Simulation summary

When C<sub>30</sub>H<sub>20</sub>OS (P-1, No. 2) is calculated with HSE06+D3(BJ) (remark: doubtful: it includes the strain energy of another functional's geometry), the formation energy is 0.0 eV/atom.
We ran DFT-PBEsol on Pd<sub>2</sub>Pt<sub>5</sub>In (I4/mmm, No. 139) and found that its formation energy is -0.2 eV/atom.
When ordered Ge<sub>0.25</sub>Sn<sub>0.75</sub>Te<sub>0.25</sub>Se<sub>0.75</sub> (Amm2, No. 38) is calculated with DFT-PBEsol, the formation energy is -0.3 eV/atom.
As measured, WC (P-6m2) has a formation enthalpy of -38 kJ/mol, or -0.197 eV/atom (298 K). When cubic WC is calculated with RPA@r²SCAN, the formation energy is 0.2 eV/atom.
We ran PET-MAD-S 1.6 (machine-learned potential) on SnV<sub>2</sub>Nb (Ama2, No. 40) and found that its formation energy is -0.1 eV/atom.
We ran DFT-PBEsol on ordered Ta<sub>0.8</sub>Nb<sub>0.2</sub>Mo (P4/mmm, No. 123) and found that its formation energy is -0.2 eV/atom.
We ran optPBE-vdW on Cu<sub>7</sub>Ni<sub>2</sub> (Immm, No. 71) (remark: doubtful: it includes the strain energy of another functional's geometry) and found that its formation energy is 0.0 eV/atom.
When Ru<sub>2</sub>CdP (Cmcm, No. 63) is calculated with DFT-r2SCAN, the formation energy is -0.3 eV/atom.
We ran DFT-PBEsol on Al5AsSb4 (I-4) and found that its formation energy is -0.2 eV/atom.
When Ta<sub>2</sub>WVC<sub>4</sub> (R-3m, No. 166) is calculated with vdW-DF3-opt2 (remark: doubtful: it includes the strain energy of another functional's geometry), the formation energy is -0.4 eV/atom.
When Sc<sub>5</sub>SeP<sub>4</sub> (R-3m, No. 166) is calculated with MACE-MPA-0 (machine-learned potential), the formation energy is -1.6 eV/atom.
We ran DFT-PBEsol on YZnGa (Imm2) and found that its formation energy is -0.6 eV/atom.
We ran rVV10 on W7O6F30 (R-3) and found that its formation energy is -2.7 eV/atom.
When Sn<sub>3</sub>SbO<sub>4</sub>F<sub>3</sub> (R3, No. 146) is calculated with DFT-PBEsol, the formation energy is -1.7 eV/atom.
When MgSiB<sub>4</sub> (P6/mmm, No. 191) is calculated with RPA@r²SCAN, the formation energy is 0.2 eV/atom.
We ran TPSS on SrAg2SiTe3Se (P1) (remark: doubtful: it includes the strain energy of another functional's geometry) and found that its formation energy is -0.5 eV/atom.
We ran rVV10 on SnSTe (P2<sub>1</sub>/m, No. 11) and found that its formation energy is -0.3 eV/atom.
We ran DFT-r2SCAN on ScCsS<sub>2</sub> (P6<sub>3</sub>/mmc, No. 194) and found that its formation energy is -2.0 eV/atom.
Experiment gives AsS (C2/c) a formation enthalpy of -31 kJ/mol (β, 298.15 K). We ran r²SCAN+D3(BJ) on AsS (C2/c, No. 15) and found that its formation energy is -0.2 eV/atom.
When Bi2SbS (R-3m) is calculated with RPA@r²SCAN, the formation energy is -0.1 eV/atom.
We ran DFT-HSE06 on Pb<sub>2</sub>Ag<sub>2</sub>La (I4/mmm, No. 139) (remark: doubtful: it includes the strain energy of another functional's geometry) and found that its formation energy is -0.3 eV/atom.
We ran DFT-r2SCAN on Cd<sub>3</sub>BeSeTe<sub>3</sub> (Amm2, No. 38) and found that its formation energy is -0.6 eV/atom.
When Ga5AlP4As2 (Cm) is calculated with TPSS (remark: doubtful: it includes the strain energy of another functional's geometry), the formation energy is -0.4 eV/atom.
When ordered GeS<sub>0.1</sub>Se<sub>0.1</sub>Te<sub>0.8</sub> (C2/m, No. 12) is calculated with DFT-PBEsol, the formation energy is -0.1 eV/atom.
We ran DFT-PBEsol on Mg3Zr2TaZn3Sn3 (P-1) (P-1 order with 44% unlike pairs) and found that its formation energy is -0.2 eV/atom.
When TiZnCl<sub>6</sub> (Fm-3m, No. 225) is calculated with PET-MAD-S 1.6 (machine-learned potential), the formation energy is -1.5 eV/atom.
When SnMnCu<sub>2</sub>S<sub>4</sub> (Fmm2, No. 42) is calculated with DFT-PBEsol, the formation energy is -0.4 eV/atom.
We ran DFT-HSE06 on Al<sub>3</sub>AgMg<sub>4</sub> (P4/mmm, No. 123) and found that its formation energy is 0.0 eV/atom.
We ran DFT-r2SCAN on Bi<sub>2</sub>ScBa<sub>7</sub>O<sub>2</sub> (I4/mmm, No. 139) and found that its formation energy is -1.3 eV/atom.
We ran BEEF-vdW on Zr2Ru3NiSi2Ge (Amm2) and found that its formation energy is -0.6 eV/atom.
We ran optB88-vdW on ordered Sr<sub>2</sub>Li<sub>2</sub>As<sub>0.5</sub>P<sub>0.5</sub>Bi (P-6m2, No. 187) (remark: doubtful: it includes the strain energy of another functional's geometry) and found that its formation energy is -1.0 eV/atom.
We ran DFT-HSE06 on Y<sub>4</sub>AsN<sub>2</sub>Se (P2/m, No. 10) and found that its formation energy is -1.7 eV/atom.